First-principles data

We ran RPBE//r²SCAN+rVV10 on the etch step (*Si)GeCl3 + Cl(g) → *Si• + GeCl4(g) (Cl• breaking the last Ge-Si back bond, from the Ge side) on Si(111) with one H on each top Si atom (1.15 nm² surface cell) (remark: r2SCAN+rVV10 missed its lab check on barriers; its electronic state is in doubt; semilocal DFT tends to lower or remove radicals' barriers; the saddle covers only a later part of the step; the saddle covers only part of the step) and found that its ETS − E_products(ads) is 0.92 eV.
We ran rev-vdW-DF2//r²SCAN+rVV10 on the etch step (*O)SiF3 + HF(g) → *OH + SiF4(g) (HF breaking the last Si-O back bond, with a neighbouring group of the surface as the proton's relay; once the site has reacted with 1 HF) on amorphous SiO2 with an OH coverage of 4.1 nm⁻² (bonded neighbors of one Si in the initial state: F (1.56 Å), F (1.57 Å), F (1.57 Å), O (1.59 Å), lateral cell area 1.45 nm²) (remark: r2SCAN+rVV10 missed its lab check on barriers; a higher saddle may lie on the way; a lower path may exist; one patch of a glass that a learned potential made; one site of one small amorphous model; the saddle covers only a later part of the step; the saddle covers only part of the step; the surface is metastable, as it has a lower form) and found that its ETS − E_products(ads) is 1.98 eV.